Simulation summary

bare W(110), reaction Hf(NO3)4 → HfN4O12* (with its ring open) at a full inhibitor layer of bis(dimethylamino)dimethylsilane (bound by SiMe2(NMe2)2 → SiC4H12N* + C2H6N*; 1.3 per nm²), 1.48 nm² cell by r2SCAN+rVV10 (remark: not checked against measurements) -> transition-state energy (relative to the separated reactants) -2.81 eV
a-HfO₂ with a surface OH coverage of 6.7 per nm², reaction O-H* + Hf(OtBu)4 → O-Hf(OtBu)3* + tBuOH (Hf(OtBu)4 = tetrakis(tert-butoxo)hafnium) at a full inhibitor layer of bis(dimethylamino)dimethylsilane (bound by SiMe2(NMe2)2 + H* → SiC4H12N* + C2H7N; 1.7 per nm²), less one molecule per cell,, 1.19 nm² supercell by optB88-vdW//r2SCAN+rVV10 (remark: not checked against measurements; one patch of a glass that a learned potential made) -> transition-state energy (relative to the separated reactants) -1.28 eV, shift of the transition-state energy by the inhibitor (inhibited less uninhibited surface, each at its best site) 0.77 eV, reaction energy (from the separated reactants to the adsorbed products) -1.63 eV, reaction energy (from the separated reactants to the separated products) -1.16 eV
amorphous hydrogenated silicon carbonitride (a-SiCN:H) containing 21 at.% hydrogen (Si₄₆N₃₂C₂₆H₂₈ model), reaction Si-N + HF → Si-F + H-N of one molecule with one Si-N bond, lowest among the bonds of this kind examined by rev-vdW-DF2 on r2SCAN+rVV10 geometries (remark: barely checked against measurements; the glass is a bond-switching model; this glass's gap and easiest reactions may be those of defects; probably about 0.2 eV too low, to judge by coupled cluster on molecules) -> transition-state energy (relative to the free gas and the empty glass) -0.19 eV
native oxide of molybdenum, modeled as amorphous MoO₃ with 4.1 OH per nm², reaction aniline → NHPh* + H* (by N-H scission), 1.46 nm² supercell by HSE06-D3(BJ)//r2SCAN+rVV10 (remark: r2SCAN+rVV10 missed its lab check on barriers; a spin crossing wasn't calculated; its electronic state is in doubt; one patch of a glass that a learned potential made; the path was followed in a higher electronic state) -> transition-state energy (relative to the separated reactants) 0.32 eV
bare (0001) face of ruthenium, reaction HfCp(OMe)3 → C8H13HfO3* + H* (by C-H scission; HfCp(OMe)3 = (cyclopentadienyl)trimethoxohafnium) at a full inhibitor layer of aniline (bound by aniline → C6H6N* + ½ H2; 1.9 per nm²), 1.57 nm² supercell by optB88-vdW//r2SCAN+rVV10 (remark: not checked against measurements) -> transition-state energy (relative to the separated reactants) -0.39 eV, activation barrier (from the adsorbed state) 0.66 eV, shift of the transition-state energy by the inhibitor (inhibited less uninhibited surface, each at its best site) 1.42 eV, reaction energy (from the separated reactants to the adsorbed products) -1.21 eV
a-SiO₂ with a surface OH coverage of 4.1 per nm², reaction O-H* + HfCl4 → O-HfCl3* + HCl at a full inhibitor layer of methanesulfonic acid (bound by MeSO3H + OH* → CH3SO3* + H2O; 3.4 per nm²), less one molecule per cell,, 1.45 nm² supercell by rev-vdW-DF2//r2SCAN+rVV10 (remark: not checked against measurements; one patch of a glass that a learned potential made; the slab has a lower form) -> transition-state energy (relative to the separated reactants) -0.11 eV, activation barrier (from the adsorbed state) 0.79 eV, shift of the transition-state energy by the inhibitor (inhibited less uninhibited surface, each at its best site) 0.36 eV, reaction energy (from the separated reactants to the adsorbed products) -0.28 eV, reaction energy (from the separated reactants to the separated products) -0.28 eV
non-crystalline SiC hydrogenated to 42 at.% H (cell formula Si₄₀C₄₄H₆₀), reaction Si-H + HCl → Si-Cl + H2 of one molecule with one Si-H bond, at one Si–H bond of length 1.49 Å chosen for a low saddle-point energy, with nearest neighbours 1 H and 3 C for the attacked atom and 1 Si for the leaving atom by rev-vdW-DF2 on r2SCAN+rVV10 geometries (remark: barely checked against measurements; the glass is a bond-switching model; probably about 0.2 eV too low, to judge by coupled cluster on molecules) -> transition-state energy (relative to the free gas and the empty glass) 0.66 eV, activation barrier (from the molecule's lowest state beside the bond) 0.78 eV
hydrogenated amorphous silicon, with 10% H (modelled as H12Si108), reaction Si-H + HF → Si-F + H2 of one molecule with one Si-H bond, at one 1.49 Å bond picked as typical, with the attacked Si bonded to 2 H and 2 Si, and the leaving H to 1 Si by rev-vdW-DF2 on r2SCAN+rVV10 geometries (remark: barely checked against measurements; a learned potential made the glass; some cells of the glass have a lower form; probably about 0.2 eV too low, to judge by coupled cluster on molecules) -> transition-state energy (relative to the free gas and the empty glass) 1.22 eV